Computed values

orthorhombic TaZr₃N₂ (#63), (201) slab
functional: DFT-r2SCAN
surface energy per unit area: 2.29 J/m^2

rhombohedral In₂Hg₂S (#166), (112̄3) slab
functional: r2SCAN+rVV10
surface energy per unit area: 0.54 J/m^2

orthorhombic barium manganate (#62), (110) slab
functional: DFT-r2SCAN
surface energy per unit area: 0.38 J/m^2

hexagonal AgNd₃SiS₇ (#173), (101̄1) slab
functional: r2SCAN+rVV10
surface energy per unit area: 0.91 J/m^2

hexagonal RbGe₃NbO₉ (#188), (101̄0) slab
functional: DFT-r2SCAN
surface energy per unit area: 1.35 J/m^2

Zr3Ga3Al (C2/m), (20-1) surface
functional: DFT-r2SCAN
surface energy per unit area: 1.68 J/m^2

tetragonal manganese disilicide (#123), (101) slab
functional: DFT-r2SCAN
surface energy per unit area: 1.63 J/m^2

rhombohedral BiSb₃Te₆ (#166), (0001) slab
functional: r2SCAN+rVV10
surface energy per unit area: 0.16 J/m^2

rhombohedral trithiazyl trifluoride (#148), (257̄0) slab
functional: r2SCAN+rVV10
surface energy per unit area: 0.15 J/m^2

cubic Ti₄As₃ (#220), (211) slab
functional: DFT-r2SCAN
surface energy per unit area: 1.45 J/m^2

monoclinic Ti₅HfC₄ (#12), (112̄) slab
functional: DFT-PBEsol
surface energy per unit area: 2.00 J/m^2

orthorhombic AgSc₃N (#74), (101) slab
functional: DFT-r2SCAN
surface energy per unit area: 1.43 J/m^2

double perovskite Ba2YBiO6 (Fm-3m), (100) surface
functional: r2SCAN+rVV10
surface energy per unit area: 1.23 J/m^2

cubic ZnCu₆O₈ (#225), (110) slab
functional: DFT-r2SCAN
surface energy per unit area: 0.94 J/m^2

monoclinic lithium metaplumbate (#15), (133̄) slab
functional: DFT-r2SCAN
surface energy per unit area: 0.68 J/m^2

tetragonal AlLiGeS₄ (#82), (110) slab
functional: r2SCAN+rVV10
surface energy per unit area: 0.77 J/m^2

cubic Ni₂₇ScSi₂₆ (#221), (211) slab, spin polarisation off
functional: DFT-r2SCAN
remark: perhaps lowered by a distortion
surface energy per unit area: 0.65 J/m^2

monoclinic ScBiS₂ (#11), (101) slab
functional: r2SCAN+rVV10
surface energy per unit area: 0.55 J/m^2

orthorhombic KSbTeO₆ (#74), (011) slab
functional: DFT-r2SCAN
surface energy per unit area: 1.00 J/m^2

triclinic PdGe₁₅Te₈Se₈ (#1), (111̄) slab
functional: DFT-r2SCAN
surface energy per unit area: 0.34 J/m^2

monoclinic RuAl₂₄Ga₇N₃₂ (#8), (100) slab
functional: DFT-r2SCAN
surface energy per unit area: 2.07 J/m^2

tetragonal Pb₂CsI₅ (#140), (100) slab
functional: r2SCAN+rVV10
surface energy per unit area: 0.24 J/m^2

BaIr2O6 (R3), (02-21) surface
functional: DFT-r2SCAN
surface energy per unit area: 0.92 J/m^2

211 MAX phase chromium aluminum carbide, (202̄1) slab
functional: DFT-r2SCAN
surface energy per unit area: 2.05 J/m^2